| compound | symmetry | system | theory | remark | result |
|---|---|---|---|---|---|
| amorphous Al2O3 surface with an OH density of 7.2 nm⁻² | - | MoCl5 adsorbed on a full inhibitor layer of pivalic acid (bound by tBuCOOH + OH* → C5H9O2* + H2O; 3.6 per nm²), 1.11 nm² supercell | optB88-vdW//r2SCAN+rVV10 | not checked against measurements; one patch of a glass that a learned potential made; the slab has a lower form | adsorption energy for molecular (undissociated) adsorption, negative if favorable -0.57 eV |
| the reaction Mo(N(CH3)2)4* → Mo(CH3NCH2)(N(CH3)2)3* + H* on Si-terminated tetragonal MoSi2(112) precovered with 15.7 Si per nm² | - | 1.65 nm² cell | r2SCAN+rVV10//rev-vdW-DF2 | the same calculation in rev-vdW-DF2 missed its lab check on clean surfaces' barriers; the barrier may be too high, as the path starts above the reactants' lowest state; the layer rearranges into a lower form than its reference; the search may have missed a lower arrangement of the layer; the layer is metastable | Ea,app (from the gas-phase reactant) -1.84 eV |
| m-ZrO2 (space group P21/c) with substitutional La at 3.12% and Al at 3.12% of cation sites plus charge-compensating vacancies at 1.56% of O sites | - | cell and ions relaxed to zero stress, single Zr30LaAlO63 SQS cell | hybrid DFT (HSE06) | not checked against measurements | shortest edge length of the pseudo-cubic unit cell 5.151 angstrom; intermediate-length cell edge in the pseudocubic setting 5.187 angstrom; longest pseudocubic axis 5.334 angstrom |
| non-crystalline In–Ga–Zn oxide with [In]:[Ga]:[Zn] = 3:1:2 | - | O atom (bonded to 1 In, 1 Ga and 2 Zn; 2.83 Å from the defect) at interstitial H (charge +1; as a hydroxyl; nearest metals Zn at 2.3 Å, Zn at 2.3 Å, Zn at 2.5 Å, In at 2.6 Å and In at 2.7 Å) | HSE06 on r2SCAN geometries | such values missed their lab check; a learned potential made the glass | ¹⁷O QCC (C_Q) -3.54 MHz |
| SiH adlayer on Si-terminated C54-TiSi2(111) | - | surface cell area 1.36 nm² | optB88-vdW//rev-vdW-DF2 | not checked against measurements; the surface itself rearranges | average formation energy per adsorbate with respect to SiH4 and H2 gases, 6.6 adsorbates/nm² -0.27 eV; average formation energy per adsorbate with respect to SiH4 and H2 gases, 8.8 adsorbates/nm² -0.24 eV; average formation energy per adsorbate with respect to SiH4 and H2 gases, 11.0 adsorbates/nm² -0.18 eV; average formation energy per adsorbate with respect to SiH4 and H2 gases, 13.2 adsorbates/nm² -0.04 eV |
| bare Rh(111) | - | Zn atom (in C2H5Zn; bonded to C, and to 3 Rh of the surface) of the adsorbed product of the step ZnEt2 → ZnEt* + Et*, coverage 1.01 per nm² | RPBE ΔSCF on r2SCAN+rVV10 geometries | its lab check passed, but had no case like this; its calibration, in a metal, may not carry over; the product may have lower forms | BE(Zn 2p3/2) relative to the Fermi edge with single-line experimental calibration 1020.79 eV |
| indium gallium oxide (amorphous, 1 In per 5 Ga) | - | Ga atom (bonded to 5 O at 1.90 to 2.03 Å), melt-quench model no. 1, without defects | DFT (r2SCAN) | such values missed their lab check; a learned potential made the glass | quadrupole interaction constant C_Q of the ⁷¹Ga nucleus -21.0 MHz; electric-field-gradient (EFG) asymmetry η 0.87 |
| non-crystalline In–Ga–Zn oxide with [In]:[Ga]:[Zn] = 1:1:4 | - | O atom (bonded to 1 Ga and 2 Zn; 3.63 Å from the defect) at an O vacancy (charge +2; the missing O was bonded to 1 In and 3 Zn; nearest metals In at 2.0 Å, Zn at 2.4 Å, Zn at 2.4 Å, Zn at 2.5 Å and Zn at 3.1 Å) | HSE06 on r2SCAN geometries | such values missed their lab check; a learned potential made the glass | ¹⁷O QCC (C_Q) 4.94 MHz |
| AlN(10-10) with one OH on each surface Al atom and one H on each surface N atom | - | Cl atom (in ClMoO2; bonded to Mo) of the adsorbed product of the step O-H* + MoO2Cl2 → O-MoO2Cl* + HCl, adsorbed at an areal density of 1.08/nm² | HSE06 ΔSCF on r2SCAN+rVV10 geometries | not checked against measurements; the surface is metastable, as it has a lower form; the product may have lower forms | Cl 2p3/2 CLS vs. Mo-bonded Cl in gas-phase MoO2Cl2 -2.59 eV |
| 4H-SiC | - | C-on-Si antisite defect, 4H polytype, charge 0, C3v symmetry, local vibrational mode: the 3rd highest of 3, mainly a stretch of C-C, in a phonon gap | DFT (r2SCAN) | its lab check passed, but had no case like this | harmonic frequency ω 680 cm⁻¹; harmonic vibrational wavenumber after ¹²C → ¹³C isotopic substitution of the defect's C 677 cm⁻¹; harmonic wavenumber for ¹²C → ¹³C substitution at a site 1.69 Å from the C atom of the defect 666 cm⁻¹ |
| adsorbed SiF4 on β-Ga2O3(010) after fluorination to 2.9 terminal plus 8.7 bridging F per nm² | - | molecular adsorption, coverage 0.73 nm⁻² | ωB97M-V//r2SCAN+rVV10 | not checked against measurements; the surface is metastable, as it has a lower form | adsorption energy (negative if bound) -0.74 eV |
| Al1 Ru1 | Pm-3m | Mg-for-Al substitution | DFT (r2SCAN) | not checked against measurements | defect formation energy relative to the lowest-energy Mg site at the Ru-rich limit where a native defect becomes spontaneous 0.00 eV; defect formation energy relative to the lowest-energy Mg site at the Al-rich limit where a native defect becomes spontaneous 1.21 eV; formation energy above that of the most favorable Mg site, for chemical potentials at the middle of their allowed range 0.26 eV |